bare NiSi(010), in the setting Pnma, whose b is the shortest axis versus amorphous Si3N4 with 4.3 NH2 and 4.3 NH per nm², initial uptake of MoF6 with no inhibitor, 10 Pa precursor partial pressure
functional: transition-state theory on optB88-vdW//r²SCAN+rVV10 (no better than guessing on published processes)
remark: r2SCAN+rVV10 missed its lab check on sticking probabilities; first steps on ideal surfaces, not a film's selectivity; one patch of a glass that a learned potential made; the slab has a lower form; this approach missed its lab check on selectivity; uptake on NiSi(010) may be too high
log₁₀(r(NiSi(010))/r(Si₃N₄)), T = 250 °C: 0.5
log₁₀(r(NiSi(010))/r(Si₃N₄)), T = 400 °C: 1.8